Crystal, Space group, Functional, Result
ScLi₂RbSb₂, "P3̄m1, trigonal", r²SCAN+rVV10, V_zz(Rb) -4.04 ×10²¹ V/m²; asymmetry parameter η of the Rb EFG tensor 0.00; Rb NQCC (absolute value) 13.0 MHz; highest Rb NQR frequency 6.52 MHz; V_zz(Li) 0.135 ×10²¹ V/m²; asymmetry parameter η of the Li EFG tensor 0.00
IrRh₂YC, "P4/mmm, tetragonal", HSE06 hybrid DFT, calculated E_g^SOC 0.00 eV
CuCr₂P₄O₁₄, "P2₁/c, monoclinic", r²SCAN+U, shear elastic modulus 55.3 GPa; Young's modulus E 131 GPa; Poisson's ratio 0.19; ρ_calc 3.29 g/cm³; hydrostatic bulk modulus 67.6 GPa; A_U 0.75
C₁₅H₁₀Cl₄N₂O₅, "P1̄, triclinic", r²SCAN+rVV10, per-atom electron population of the occupied N(2p) states 3.7; occupied N 2p band centre relative to the VBM -6.09 eV; per-atom electron population of the occupied Cl(3p) states 5.0; occupied Cl 3p band centre relative to the VBM -3.22 eV
CrK₄O₄, "P1̄, triclinic", r²SCAN+U, magnetisation μ_0M 0.14 T
MnC4N6, P42/mnm, r2SCAN meta-GGA, calculated minimum direct energy gap 2.96 eV
Al₃ZnAu₄La₂, "P4̄m2, tetragonal", r2SCAN meta-GGA, "ε″ (interband, 0.5 eV) 83; ε″ (interband, 0.75 eV) 43; ε″ (interband, 1 eV) 31; ε″ (interband, 1.25 eV) 27; ε″ (interband, 1.5 eV) 19; ε″ (interband, 2 eV) 13"
MgZrRhPd, F-43m, r2SCAN meta-GGA, ω_p 5.37 eV; √⟨v_F²⟩ 5.90 ×10⁵ m/s; ρ_0 × λ 10.3 ×10⁻¹⁶ Ω m²
Mo₆CaTe₈, "R3̄, rhombohedral", r²SCAN+rVV10, per-atom electron population of the occupied Mo(4d) states 5.3; centre of gravity of the occupied Mo 4d states with respect to the Fermi energy -2.44 eV; per-atom electron population of the occupied Te(5s) states 1.8; centre of gravity of the occupied Te 5s states with respect to the Fermi energy -11.57 eV; per-atom electron population of the occupied Te(5p) states 4.4; centre of gravity of the occupied Te 5p states with respect to the Fermi energy -3.18 eV
Ni₄La₂P₃, "I4̄m2, tetragonal", r2SCAN meta-GGA, unscreened Drude ħω_p 2.44 eV; lowest of the three principal unscreened plasma energies 1.44 eV; lowest plasmon frequency 15.40 eV; solar-weighted absorptance of an optically thick sample 50 %; daylight transmittance of a 10 nm film 29 %; hyperbolic bandwidth 0.01 eV
VF₄, "I4/mmm, tetragonal", r²SCAN+U+rVV10, shortest V–F distance 1.73 Å
MoLaN₃, "R3c, rhombohedral", r2SCAN meta-GGA, bulk modulus K 151 GPa